{"formula": "molybdenite (moly disulfide)", "sg": "#194", "case": "C_S–N_S center, 2H polytype, at the measured lattice, charge -1, atom: Mo with 1 C at 2.02 Å, 1 N at 2.04 Å and 4 S at 2.38 to 2.39 Å, 2.0 Å from the defect", "xc": "r²SCAN ΔSCF", "remark": "such values missed their lab check, which had only other elements", "ΔEB(Mo 3d) relative to the perfect crystal [eV]": -0.56, "initial-state Mo 3d binding-energy shift with respect to the pristine crystal [eV]": -0.58, "screening contribution to the Mo 3d binding-energy shift with respect to the pristine crystal [eV]": 0.02}
{"formula": "amorphous In-Ga-Zn oxide (In:Ga:Zn = 1:4:1)", "case": "O atom (bonded to 3 Ga and 1 Zn at 1.86 to 2.24 Å), defect-free, quenched sample 2", "xc": "r²SCAN with semicore states", "remark": "such values missed their lab check; a learned potential made the glass", "¹⁷O quadrupole coupling constant (C_Q) [MHz]": 1.33}
{"formula": "tetragonal (P42/nmc) ZrO2 doped with 3.12 at.% Ti (cation basis)", "case": "fully relaxed Zr31TiO64 supercell, one special quasi-random structure", "xc": "r²SCAN+rVV10", "remark": "not checked against measurements", "Hill-averaged bulk modulus [GPa]": 192, "Hill-averaged shear modulus [GPa]": 69}
{"formula": "surface reaction cyclo[CH(CH2CH3)CH2CH2CH2CH2](ads) → cyclo[C(CH2CH3)CH2CH2CH2CH2](ads) + H(ads) on Ru(0001)", "xc": "harmonic transition-state theory on r²SCAN+rVV10//rev-vdW-DF2", "remark": "the same calculation in rev-vdW-DF2 missed its lab check on barriers", "log10 of the forward rate coefficient in s⁻¹ at 200 °C": 5.4, "log10 of the forward rate coefficient in s⁻¹ at 300 °C": 6.6, "log10 of the forward rate coefficient in s⁻¹ at 400 °C": 7.5, "log10 kb (s⁻¹ per site, unit coverages) at 300 °C": 5.8, "log10 of the reactive uptake coefficient per gas-surface collision at T = 300 °C": -0.8}
{"formula": "amorphous-phase InGaZnO4", "case": "O atom (neighbours Zn at 1.89 Å (which has 4 O), Zn at 1.91 Å (3 O), In at 2.07 Å (5 O); 2.46 Å from the defect) at an O vacancy (charge 0; the missing O was bonded to 1 In, 1 Ga and 1 Zn; nearest metals In at 1.4 Å, Ga at 1.6 Å, Zn at 2.3 Å, Zn at 2.8 Å and Zn at 3.0 Å)", "xc": "DFT-r2SCAN", "remark": "such values missed their lab check; a learned potential made the glass", "¹⁷O quadrupole coupling constant (C_Q) [MHz]": 3.75, "EFG asymmetry parameter η": 0.35}
{"formula": "gas-phase reaction Si(OMe)3(StBu) → Si(OMe)3(SH) + Me2C=CH2", "xc": "transition-state theory on CCSD(T)//PBE0-D3(BJ)", "remark": "not checked against measurements", "common logarithm of the unimolecular rate coefficient in the high-pressure limit (s⁻¹), 200 °C": -10.6, "common logarithm of the unimolecular rate coefficient in the high-pressure limit (s⁻¹), 300 °C": -6.3, "common logarithm of the unimolecular rate coefficient in the high-pressure limit (s⁻¹), 400 °C": -3.2}
{"formula": "clean silicon (001) surface with a 2×1 reconstruction", "case": "reaction Si2H6(g) → Si2H5* + H* (dissociative adsorption; Si2H5 goes to the Ge atom and H to the Si atom) at neighbouring atoms of two dimers in one row (bare Si and bare Ge), in-plane supercell area 2.36 nm²", "xc": "r²SCAN+rVV10", "d(Si–Ge) at the TS (bond formed) [Å]": 2.86, "d(H–Si) at the TS (bond formed) [Å]": 1.69, "TS bond length of the Si–H bond that is cleaved [Å]": 1.77, "minimum possible magnitude of the imaginary frequency at the saddle point [cm⁻¹]": 161}
{"formula": "bare rutile SnO2(110)", "case": "surface O atom (bonded to 3 Sn, and to Hf of the adsorbate; 1.3 Å below the adsorbate-free surface's top heavy atom) beside the adsorbed product of the step HfCl4 → HfCl3* + Cl*, coverage 0.78 per nm²", "xc": "r²SCAN ΔSCF on r²SCAN+rVV10 geometries", "remark": "its lab check passed, but had no case like this; the product may have lower forms", "O 1s core-level binding energy (CLBE, from the surface's pre-adsorption vacuum level, aligned to one measured peak) [eV]": 537.43, "EB(O 1s) − EB(substrate O 1s) [eV]": 0.49, "O 1s initial-state shift vs. the substrate line [eV]": 0.59, "ΔBE_final(O 1s) vs. substrate peak [eV]": -0.10}
{"formula": "a 4-atom Ir cluster on α-cristobalite SiO2(101) with 4.9 NH2 per nm²", "case": "unreacted with the surface", "xc": "rev-vdW-DF2", "remark": "the same calculation in r2SCAN+rVV10 missed its lab check; may include a change of the surface itself; rests on an intact structure that is metastable against reacting with the surface; the surface is metastable, as it has a lower form", "energy of the heaped or upright form less the flat-lying form [eV]": -0.23}
{"formula": "near-interface Ge dangling bond (back bonds: 2 Ge, 1 O) in SiO2 on Ge(001)", "case": "0.6 Å into the Ge from interface 1, total charge +1, reaction: Ge-H + H in a bond of the channel → bare Ge + H2", "xc": "HISS", "remark": "one path at one site in one model; an end point may not be fully relaxed; not checked against measurements", "relative energy of the initial configuration (zero: isolated neutral dangling bond + gaseous H2 + hole at the top of the Ge valence band) [eV]": -0.22}
{"formula": "bare W(110) slab", "case": "reaction Hf(OtBu)4 → C16H35HfO4* + H* (by C-H scission; Hf(OtBu)4 = tetrakis(tert-butoxo)hafnium) at a full inhibitor layer of pyridine (bound by pyridine → C5H4N* + ½ H2; 4.7 per nm²), at a gas pressure of 10 Pa, in a 1.48 nm² simulation cell", "xc": "transition-state theory on optB88-vdW//r²SCAN+rVV10", "remark": "not checked against measurements; the inhibitors move aside, over an unknown barrier; with estimated vibrations", "Ea(from adsorbed state, 250 °C) in the Arrhenius rate law [eV]": 2.95, "log10(k/s⁻¹) from the adsorbed state at 250 °C": -18.7, "common logarithm of the rate coefficient for the reverse process (per second) at 250 °C": 9.7, "base-10 logarithm of the reactive sticking coefficient, 250 °C": -28.7}
{"formula": "gas-phase dissociative ionization e⁻ + Al(MeCp)Me2 → Al(MeCp)Me + CH3⁺ + 2 e⁻", "xc": "r²SCAN-D4//ωB97X-D3(BJ)", "remark": "not checked against measurements", "thermodynamic energy threshold E_thr at 0 K [eV]": 13.17}
{"formula": "the reaction Cu(hfac)2* → Cu(hfac)* + hfac* on Al-terminated θ-CuAl2(001)", "case": "hfac: hexafluoroacetylacetonate", "xc": "rev-vdW-DF2", "remark": "this method puts whole depositions too far uphill; the surface itself rearranges", "ΔrE for separately adsorbed species [eV]": -1.25}
{"formula": "ML ZrSe2/ML Ga2Se3 vdW heterostructure (Ga2Se3 in the polar α-In2Se3 phase)", "case": "1×1-on-1×1 interface, polar layer strained to the common lattice, its dipole oriented away from the ZrSe2 adjoining its hexacoordinate side", "xc": "rev-vdW-DF2", "remark": "not checked against measurements", "computed band gap [eV]": 0.37}
{"formula": "chlorine substituting for oxygen in amorphous indium gallium zinc oxide (In:Ga:Zn = 1:2:1)", "case": "site: O, original first shell: 3 Zn at 1.93/1.94/2.01 Å + 1 Ga at 2.02 Å", "xc": "DFT-HSE06", "remark": "a learned potential made the glass; not checked against measurements; one site in one model", "(+/−) level's depth below the conduction band minimum [eV]": -1.16}
{"formula": "HfO2", "sg": "Pca21", "case": "F on O's site next to Ti on Hf's site, in its lowest form at each charge", "xc": "DFT-r2SCAN", "remark": "the supercell may bias an open shell's anisotropy; not checked against measurements", "P_min (q = 0), lowest principal value of the elastic dipole tensor Pij (P > 0 for expansion) [eV]": -4.2, "intermediate principal elastic dipole component, charge 0 (sign convention: positive = expansive) [eV]": -1.4, "elastic dipole tensor, max. principal value (q = 0, > 0 for expansion) [eV]": 0.3}